When C12H16AgBF4N4O2 (P-4) is calculated with r2SCAN, the powder d is 0.60 pm/V, the largest d with pump and harmonic polarised alike is 0.83 pm/V and the Miller ratio is 0.235 pm/V.
When Bi2CuScS5 (Cmc2_1) is calculated with r2SCAN, the nearest neighbours (Cu–S) is 2.27 Å, the nearest neighbours (Sc–S) is 2.56 Å and the nearest neighbours (Bi–S) is 2.59 Å.
We ran HSE06 + SOC on conduction-band electrons in CeHf3O8 (P-1) (remark: The electrons are so heavy that they may hop rather than move in bands, which the calculation assumes) and found that its Seebeck coefficient at 300 K (doping 1e+18 per cm³) is -850 μV/K, its Seebeck coefficient at 300 K (doping 1e+19 per cm³) is -652 μV/K, its Seebeck coefficient at 300 K (doping 1e+20 per cm³) is -453 μV/K and its Seebeck coefficient at 300 K (doping 1e+21 per cm³) is -254 μV/K.
We ran r2SCAN on LiNbO3-type MgSnO3 and found that its mean phonon frequency (Mg) is 334 cm-1, its mean phonon frequency (Sn) is 213 cm-1 and its mean phonon frequency (O) is 460 cm-1.
We ran r2SCAN + SOC on HgGeSe (C2/m) (remark: The undoped crystal's own electrons and holes change the coefficient by 10 μV/K or more up to 10²⁰ per cm³ at 300 K, up to 10²⁰ at 600 K and up to 10²⁰ at 900 K, and the second set's often at heavier doping and lower temperature too. Those values, of which some even have their sign reversed, hang on the overlap, and on giving electrons and holes the same relaxation time. r2SCAN can close a real gap. HSE06 gives these bands no gap) and found that its undoped Seebeck coefficient (third, 300 K) is -38 μV/K, its undoped Seebeck coefficient (third, 600 K) is -53 μV/K and its undoped Seebeck coefficient (third, 900 K) is -61 μV/K.
We ran r2SCAN on Ag3Sn (Imm2) and found that its plasma energy (a) is 7.3 eV, its plasma energy (b) is 7.0 eV and its plasma energy (c) is 7.4 eV.
We ran r2SCAN+U on SrBiMnFeO6 (R3) and found that its net moment is 0.80 μB per atom.
We ran r2SCAN + SOC on MgSnTe2 (R-3m) (remark: The undoped crystal's own electrons and holes change the coefficient by 10 μV/K or more up to 10¹⁹ per cm³ at 300 K, up to 10²⁰ at 600 K and up to 10²⁰ at 900 K, and the second set's often at heavier doping and lower temperature too. Those values, of which some even have their sign reversed, hang on the overlap, and on giving electrons and holes the same relaxation time. r2SCAN can close a real gap. HSE06 gives these bands no gap) and found that its undoped Seebeck coefficient (a, 300 K) is -59 μV/K, its undoped Seebeck coefficient (a, 600 K) is -81 μV/K, its undoped Seebeck coefficient (a, 900 K) is -85 μV/K, its undoped Seebeck coefficient (c, 300 K) is -70 μV/K, its undoped Seebeck coefficient (c, 600 K) is -114 μV/K and its undoped Seebeck coefficient (c, 900 K) is -136 μV/K.